First-principles data

| formula | symmetry | case | theory | remark | result |
|---|---|---|---|---|---|
| gas-phase dissociative electron attachment e⁻ + SbMe2(tBu) → SbMe2 + tBu⁻ | - | - | ωB97M-V//ωB97X-D3(BJ) | not checked against measurements | thermochemical onset at 0 K 2.29 eV |
| gaseous Y(vinyl)3 | - | name: trivinylyttrium | binary-encounter-Bethe (BEB) theory on Hartree-Fock orbitals with an ωB97M-V threshold | not checked against measurements | maximum total electron-impact ionization cross section 19.2 Å²; electron energy at the ionization cross section maximum 70 eV |
| Ge(100)-(2×1), with one H on each dimer atom | - | etch step (*Ge)2(*GeH)Ge• + NF3(g) → (*Ge)2(*GeH)GeF + NF2(g) (the dangling bond taking F from NF3), 1.28 nm² cell | r2SCAN+rVV10 | - | Ge-F distance at the transition state (a bond that the reaction forms) 2.57 Å; scissile F–N bond length in the transition structure 1.56 Å; transition-state imaginary frequency ν‡ (lower limit) 447 cm⁻¹ |
| RhAl | Pm-3m | Cu dissolved, chemical potentials bounded by the elemental phases or spontaneous vacancy formation, competing compounds not considered | RPBE on r2SCAN geometries | the same calculation in r2SCAN missed its lab check; this route is in doubt | equilibrium activation energy for diffusion by the Rh vacancy mechanism, relative to its most stable site (Rh-rich limit) 6.98 eV; equilibrium activation energy Q for diffusion via Rh vacancies in the Al-rich limit, measured from its lowest-energy site 3.06 eV |